Computed values

Compound  Symmetry  Case  Theory  Remark  Result
Pr2ZrO2  I4/mmm  -  PBEsol  doubtful: the cells may be in different spin or electronic states, so their differences needn't come from the stated change  net magnetic moment μ 1.4 μB per atom
Mn₃Pt₇  C2/m, monoclinic  ferromagnetically ordered  r²SCAN  -  calculated bandgap energy 0.0 eV
CH₇N₇O₄  Pc, monoclinic  at 4.5 GPa  DD-r2SCANH  -  calculated minimum direct band gap 5.125 eV
Co4Sb4SeS3  R3  -  rSCAN  -  calculated minimum direct band gap 0.984 eV
CuIn₃La₃Pt₂  P6̄2m, hexagonal  -  SevenNet-l3i5 (machine-learned potential)  -  volume per atom 24 A^3/atom
MgCoGe  P4/nmm  -  PBEsol  -  volume per atom 15 A^3/atom
Ga₂SSe₂  Immm, orthorhombic  -  HSE06  -  calculated bandgap energy 0.0 eV
As₄GeIn₂Zn  I4̄2m, tetragonal  -  PET-OMat-S (machine-learned potential)  -  lowest optical phonon frequency at Γ (imaginary shown as negative) 59.18 cm⁻¹
β-CrO₄P  -  alternating spin-up and spin-down (110) planes  WC  -  calculated bandgap energy 1.3 eV
GaMg₄Pt₂Sn  P6̄m2, hexagonal  +1% [11̄00] uniaxial strain  SevenNet-0 (machine-learned potential)  -  total energy per atom referenced to zero strain 0.333 meV per atom; stress along the uniaxial loading direction (positive for tension) 0.561 GPa
Se₄Te₂Ti₂Zr  P3̄m1, trigonal  -  HSE06+D3(BJ)  -  calculated bandgap energy 0.0 eV
Ag2Ga2STe3  P1  P1 order with 67% unlike pairs  HSE06  doubtful: it includes the strain energy of another functional's geometry  total-energy difference E − E(ordered C2) 0.014 meV per atom
Nb₂Si₄TaV  Pmmm, orthorhombic  at 12 GPa  r²SCAN  -  volume per atom 14 A^3/atom
Zn4SiGe3O12  Cm  +3% biaxial strain in the (010) plane, other dimensions held  PBEsol  -  total energy per atom referenced to zero strain 5.887 meV per atom; half-trace of the in-plane stress tensor (compression negative) 2.309 GPa
GeMn₄SiV₂  I4mm, tetragonal  -  PBEsol  -  relative energy vs. the P4/mmm ordering with 100% heteroatomic pairs 83.91 meV per atom; VRH Poisson's ratio 0.295; longitudinal wave speed cL in a polycrystal 7.111 km/s; vt (polycrystal) 3.831 km/s; Debye temperature from elastic constants 567.2 K
AgCu₄In₄Ni₃  P3m1, trigonal  -  r²SCAN  doubtful: it includes the strain energy of another functional's geometry  heat of formation 0.0 eV per atom
C₄H₂₄Cl₂N₈NiO₈Se₄  P1̄, triclinic  -  rVV10  -  volume per atom 10 A^3/atom
Ba4Co  Pm-3m  -  r²SCAN  -  volume per atom 48 A^3/atom
RhSbTa₅V  Pmm2, orthorhombic  -  PBEsol+SOC  -  average DOS within approximately ±0.2 eV of the Fermi level 1.223 states/eV per atom; largest local spin magnetic moment μ_spin 0.360 μ_B; magnitude of the largest atomic orbital magnetic moment 0.021 μ_B
Al₄Co₂NiRu  Pmm2, orthorhombic  -  MACE-MPA-0 (machine-learned potential)  -  heat of formation -0.6 eV per atom
AlGaIn₃N₅  R3m, rhombohedral  -0.75% [112̄0] uniaxial strain  PET-OMAD-S (machine-learned potential)  -  volume per atom 14 A^3/atom
La₂ScSn₂  Immm, orthorhombic  -  PBEsol  -  Debye temperature from elastic constants 258.9 K
Pd5AuSn3  P63/mcm  at 5 GPa  HSE06  -  volume per atom 17 A^3/atom
Br₆MgV  R3̄, rhombohedral  -  r²SCAN  -  average DOS within approximately ±0.2 eV of the Fermi level 0.521 states/eV per atom; spin polarization ratio near the Fermi energy 99.73 %; largest local spin magnetic moment μ_spin 1.410 μ_B